the O-site F dopant in a-Ga2O3 (in place of an O atom that had three Ga nearest neighbors at 1.79, 1.86 and 1.98 Å) was studied in HISS (remark: a learned potential made the glass; not checked against measurements; one site in one model), where its Fermi level, counted upwards from the conduction band minimum, at which the ion takes two electrons and parts into a neutral O vacancy and a distant ion (charge +1) equals -0.72 eV. Within RPBE//rev-vdW-DF2, the reaction Si2Cl6* → 2 SiCl3* on Si-terminated tetragonal MoSi2(112) precovered with 6.5 Cl per nm² (1.24 nm² cell) (remark: the surface itself rearranges; the layer rearranges into a higher form than its reference, and a lower one may exist; may include a further rebuilding of the surface; a lower path, on which other bonds change too, may exist; the reactant is unbound in this method, so this means little) is found to have an E_a from the adsorbed reactant of 5.54 eV. Within DFT (r2SCAN), a regular Si-O bond near the interface of SiO2 on Si(001) (0.7 Å into the amorphous SiO2 from interface 1, total charge 0, reaction: among the atoms of Si-O + HF, a step that breaks F-H and forms Si-F and O-H) (remark: one path at one site in one model; a more direct path may be much lower; not checked against measurements) is found to have a reverse reaction barrier of 0.39 eV. Within PBEsol on r2SCAN geometries, Zn_Ni in Ni2Si [Pnma, #62] (energetically preferred site among the inequivalent ones) (remark: not checked against measurements) is found to have a defect formation energy of dissolved Zn, chemical potentials fixed by bulk Zn and bulk Ni of 1.25 eV. Within r2SCAN molecular dynamics, one impact of a neutral 25 eV Ne atom on β-Si3N4(0001), bare and reconstructed (projectile launched perpendicular to the surface, aimed to miss nitrogen 0.8 Å deep by 1.78 Å and silicon 1.9 Å deep by 0.46 Å, 0 K substrate, depths taken from the highest host atom, negative above it) (remark: one trajectory, not a mean) is found to have a substrate kinetic energy E_k at 30.4 fs of 9.48 eV, a substrate kinetic energy E_k at 39.2 fs of 5.85 eV, a substrate kinetic energy E_k at 48 fs of 5.83 eV, a substrate kinetic energy E_k at 57.5 fs of 6.55 eV, a substrate kinetic energy E_k at 66.6 fs of 6.31 eV and a substrate kinetic energy E_k at 75.5 fs of 6.39 eV. Within ωB97M-V/SMD//B3LYP-D4 with no outer waters, the neutral complex [V(C6H5O7)(H2O)3] in water (octahedral, triplet, ligand bound by 1 alcohol O and 2 carboxyl O, protonated at carboxyl O; ligand, in any protonation state: citrate) is found to have a HOMO level of -9.416 eV, an E_LUMO (possibly a diffuse state) of 0.057 eV, a Gibbs energy of solvation in a continuum solvent of -299.3 kJ/mol and a dipole moment of 25.15 D. Within DFT (r2SCAN), vacancy-mediated Pt diffusion in RhSi [Pnma, #62] (Rh sublattice, paired with V_Rh, lattice parameters b < a < c) is found to have a q_Bader(Pt) at the transition state of -1.34 e, a m_Pt at the TS of 0 μB, a relaxation volume ΔV_rel at the transition state of 5.1 Å^3, a minimum Pt-Si distance at the transition state of 2.22 Å and a minimum Pt-Rh distance at the transition state of 2.63 Å. Interstitial Zn in rhombohedral BaTiO3 [R3m] (with the pure elements as reservoirs) was studied in r2SCAN with HSE06 band edges (remark: a lower state may be missing; not checked against measurements), where its defect formation enthalpy with the Fermi energy at midgap equals 2.20 eV and its favored charge state for the Fermi level at the gap center equals 2 e. An F atom (in F3Si; bonded to Si, and to Ta of the surface; one of 2 alike) of reacted SiF4 (split into F3Si (on Ta) and F (on Ta)) on Ta(110) (clean surface) (areal coverage of 0.81 per square nanometer) was studied in r2SCAN ΔSCF on r2SCAN+rVV10 geometries (remark: its lab check passed, but had no case like this; other products may be lower), where its F 1s binding energy (referenced to the Fermi level, calibrated to one measured line) equals 685.87 eV. An O atom (neighbours Ga at 1.84 Å (which has 4 O), Zn at 1.91 Å (4 O), Zn at 2.02 Å (4 O); 3.53 Å from the defect) at an O vacancy holding one H (charge -1; as H on metal; the missing O was bonded to 4 Zn; nearest metals Zn at 1.6 Å, Zn at 1.8 Å, Zn at 1.8 Å, Zn at 2.5 Å and Zn at 3.4 Å) in amorphous Ga-Zn oxide (Ga:Zn = 1:5) was studied in HSE06 on r2SCAN geometries (remark: such values missed their lab check; a learned potential made the glass; metals trap two of the electrons, and in HSE06 such forms are almost never as stable as charge +1), where its C_Q(¹⁷O) equals -3.17 MHz and its quadrupolar asymmetry equals 0.80. Within DFT-PBEsol, V at the Σ19 (116) symmetric tilt grain boundary about [1-10] in bcc Mo (solute coverage of one atom per 0.61 nm²) (remark: only its sign in r2SCAN was checked against measurements) is found to have a Rice-Wang embrittlement energy per solute atom, signed negative for embrittlers and positive for cohesion enhancers, solute at its lowest-energy site on either fracture surface of 0.51 eV. Within r2SCAN+rVV10, Ti_3 supported on hydroxylated α-Al2O3 (0001) with 15.3 bridging OH/nm² (lowest-energy isomer located, incl. any surface reaction) (remark: this method missed its lab check; includes the adatoms' reaction with the surface's H; it reacts with the surface, and a lower structure may well be missing) is found to have a −E_form per atom of the adsorbed cluster, relative to isolated adatoms (positive = stable) of -0.94 eV. W_i in HfO4Si [I4_1/amd, #141] was studied in DFT (r2SCAN) (remark: this charge state isn't settled), where its d_NN(W–O) at q = +4 equals 1.78 Å. a substrate-free ZrO2 film 6 cation layers thick, cut parallel to the (001) plane of the monoclinic P21/c crystal (2 × 1 lateral supercell, no passivation, Ga_Zr ×2 and V_O ×1 per 54 Å² cell, dopants in the outermost cation plane) was studied in r2SCAN+rVV10 (remark: not checked against measurements; the k-mesh can miss a band edge), where its vacuum level on the side nearer the dopants minus the valence band edge energy equals 7.86 eV, its ionisation potential of the surface furthest from the dopants equals 7.89 eV, its electron affinity (E_vac − E_C), near-dopant face equals 3.83 eV, its electron affinity χ on the far side of the film equals 3.86 eV and its calculated band gap (counting any surface states) equals 4.04 eV. Ta on Hf's site in HfZrO4 [Pc] (net spin 0 μB at charge +1 and 1 μB at charge 0) was studied in HISS, where its mass-weighted atomic displacement between the relaxed +1 and 0 charge states equals 1.55 amu^½ Å and its maximum atomic displacement between charge states +1 and 0 equals 0.12 Å. Within optB88-vdW//rev-vdW-DF2, RhCl3 on the (111) surface of rhodium precovered with 9.9 oxygen atoms per nm² (slab cell with a surface area of 1.01 nm²) (remark: the same calculation in rev-vdW-DF2 missed its lab check on clean surfaces; the layer rearranges into a higher form than its reference, and a lower one may exist; an adsorbed state may be short-lived; it may split as it lands; the search may have missed a lower arrangement of the layer) is found to have a ΔΔE_ads vs. clean surface (positive = weaker binding) of 2.40 eV. the reaction TiCpCl* → TiCl* + (Cp)* on Si/Ti-terminated Ti5Si3(0001) was studied in RPBE//rev-vdW-DF2 (remark: the program warned about an electronic state; the saddle has no imaginary mode on a rigid slab), where its E_a from the adsorbed reactant equals 0.85 eV. An O atom (neighbours Ga at 1.85 Å (which has 4 O), Ga at 1.86 Å (4 O), In at 2.14 Å (5 O)) in amorphous InGaZnO4 of low density (5.24 g/cm³) (defect-free, quenched sample 7, 1 eV broadening, energy scale calibrated to ZnO's measured peak) was studied in r2SCAN with half a core hole (remark: such values missed their lab check; a learned potential made the glass), where its O K-edge absorption onset at a cross section of 0.25 Mb equals 532.19 eV, its O K-edge absorption centroid position in the 528–548 eV window equals 539.03 eV, its position of the 1st of 2 absorption peaks at the O K edge equals 536.5 eV and its energy position of oxygen K-edge XANES peak 2 of 2 equals 538.8 eV. Ga on As's site near the interface of Al2O3 on cation-terminated In0.5Ga0.5As(001) (7.9 Å into the In0.5Ga0.5As from interface 2, the lower cation-terminated (001) face of In0.5Ga0.5As against Al2O3, at a site bonded to 2 Ga + 2 In) was studied in hybrid DFT (HSE06) (remark: one site in one model; this method missed its lab check), where its ε(0/-1) − E_VBM, In0.5Ga0.5As equals 0.42 eV, its E_c − E(0/-1), In0.5Ga0.5As equals 0.10 eV, its E_t − E_v (0/-1), a-Al2O3 equals 2.30 eV and its (0/-1) charge transition level below the CBM of amorphous Al2O3 equals 3.14 eV. Os_Ti in rutile O2Ti [P4_2/mnm, #136] (M_tot = 2 μ_B at q = 0, M_tot = 1 μ_B at q = -1) was studied in hybrid DFT (HSE06) (remark: depends on the cell's size; the host also self-traps holes; such energies were too low in their lab check), where its vertical emission energy for radiative capture of a hole by the defect in charge state -1 equals 2.09 eV and its vertical hole photoionization energy of the defect in charge state 0 equals 3.38 eV. solid Cr(C9H12O3)(CO)3 (C9H12O3 has SMILES COc1cc(OC)cc(OC)c1) (R3c phase, molecular solid, 2 formula units in each primitive cell) was studied in rev-vdW-DF2 (remark: this method missed its lab check on differences between like compounds), where its ZPE(gas) − ZPE(crystal) equals -6.3 kJ/mol. Within ωB97X-D3(BJ), the ligand redistribution GeCl4(g) + In(CH3)3(g) → GeCl3CH3(g) + In(CH3)2Cl(g) is found to have a d(Ge–C) of the new bond in the first product of 1.92 Å, a MBO(Ge–C) for the new bond in the first product of 1.09, a charge on Ge in the first product from Hirshfeld population analysis of 0.43 e, an In-Cl distance (new bond, second product) of 2.36 Å, a Mayer bond order of the new In-Cl bond in the second product of 0.92 and a Hirshfeld charge at the In center of the second product of 0.62 e. Within DD-PBE0 on HSE06 geometries, Bi_Y in cubic O3Y2 (charge +1, spin 1/2, on the Y site with 6 O at a mean 2.28 Å, about S6 symmetry, nucleus: Bi with 6 O at 2.25 to 2.26 Å, part of the defect and with the most spin) (remark: this charge is never the stable one; the isotropic part lacks core polarization) is found to have a ²⁰⁹Bi isotropic hyperfine coupling constant A_iso of 27027 MHz and an anisotropic ²⁰⁹Bi hyperfine constant b (A∥ = a + 2b) of 3.03 MHz. Within DFT-PBEsol, the Y atom at the [1-210]-axis symmetric tilt grain boundary on the (10-11) plane of hcp Ru (solute coverage of one atom per 0.66 nm²) (remark: the same calculation in r2SCAN missed its lab check) is found to have a lowest segregation energy, referenced to a substitutional site in bulk Ru (negative values favour segregation) of -0.79 eV.